Task: estimate the DD-r2SCAN + one-dimensional multiphonon theory with HSE06 coupling result for the point defect Rh_Si in diamond cubic Si (net spin 0 μB at charge +1 and 1 μB at charge 0) (remark: from an extrapolated curve; other routes probably dominate; such values missed their lab check badly, and real capture can be far faster).
Answer: direct multiphonon capture cross-section at 300 K (electron capture at charge +1) 2.8e-18 cm²

Task: estimate the DFT-r2SCAN result for an O atom (bonded to 1 In, 1 Ga and 1 Zn; 2.67 Å from the defect) at interstitial H (charge -1; as H on metal; nearest metals Zn at 1.6 Å, Zn at 1.7 Å, In at 3.3 Å, Zn at 3.4 Å and Zn at 3.4 Å) in a-InGaZnO4 at a low density of 5.24 g/cm³ (remark: not checked against measurements; a learned potential made the glass; usually not the lowest form at this charge; without the cell's charged background, about 0.2 eV higher per unit of positive charge; with the core hole its sign may differ).
Answer: initial-state O 1s binding-energy shift (relative to its element's mean in the defect-free film) 0.21 eV and initial-state O 1s binding-energy shift (relative to the same atom without the defect) -0.09 eV